Computed values

When triclinic Na₂Ni₂O₄I (P1̄, No. 2) is calculated with DFT (r2SCAN), the volume is 15 Å³/atom.
We ran hybrid DFT (HSE06) on trigonal K₄WO₄Te (P3m1, No. 156) and found that its calculated band gap is 3.0 eV.